## intermetallic Sc4HfPt5 in P4/mmm
DFT (r2SCAN) results
lightness in the CIE L*a*b* color space: 77
CIELAB a*: -5
CIELAB yellow-blue coordinate b*: 47
metric chroma C*_ab: 47

## Rb2CuBr2Cl4 in I4/mmm
r2SCAN+rVV10 results
distance between the nearest copper and chlorine atoms: 2.26 Å
closest Br–Br contact distance: 2.36 Å
distance between the nearest rubidium and chlorine atoms: 3.47 Å

## copper arsenide Cu4As in I4/m
DFT (r2SCAN) results
theoretical E_gap: 0.00 eV

## intermetallic Sr4Au in I4/m
DFT (r2SCAN) results
formation energy from the elements: -0.30 eV atom⁻¹